Computed values

When the third transition state in the aqueous cleavage of the B-N bond of B(NH2)2-NHB(NH2)2 (a cluster model of boron nitride) by HF with H3O⁺ (3 further explicit waters, etchant at 1 mol/L, its parts already together, associative path; at this point: H transfer) is calculated with ωB97M-V/SMD//B3LYP-D4, the B-N Wiberg bond order (bond to the leaving group) is 0.77, the intrinsic atomic orbital charge on the central B is 0.91 e and the intrinsic atomic orbital charge on the leaving N is -0.78 e.